gaseous ZnEt2(OMe2) (name: (dimethyl ether)diethylzinc) was studied in ωB97M-V//ωB97X-D3(BJ) (remark: not checked against measurements), where its vertical ionization energy equals 8.15 eV and its adiabatic ionization energy equals 7.38 eV.